According to DFT-r2SCAN, the W_Cu + H_i defect complex in Cu (copper) (space group Fm-3m, #225) (108-site supercell, 1.88 Å apart, sharing 4 host neighbours, H beside 5 Cu) has a V_rel(pair) − ΣV_rel(isolated defects) of 0.4 Å^3, a maximum displacement d_max of the host atoms of 0.09 Å, a QTAIM atomic charge q(W) of 0.58 e, a shortest tungsten-copper distance of 2.55 Å, an off-centre shift of tungsten relative to its lattice site of 0.05 Å and a QTAIM atomic charge q(H) of -0.34 e.